LuMoBO6 (No. 4); r²SCAN+rVV10; density 6.30 g/cm³; cohesive energy 6.56 eV/atom
PtBS3 (No. 148); DFT-r2SCAN; density 5.68 g/cm³; energy above competing phases 54 meV/atom; cohesive energy 4.59 eV/atom
Rb2PtO2 (rubidium platinum oxide) (No. 71), no spin; DFT-r2SCAN; density 7.27 g/cm³; cohesive energy 3.72 eV/atom
Nd2SnS5 (Pbam); DFT-PBE; density 5.27 g/cm³; energy above competing phases -4 meV/atom; states at Fermi level 0.02 per eV per atom; vs observed: density 5.504 g/cm³ (orthorhombic, calculated from X-ray cell)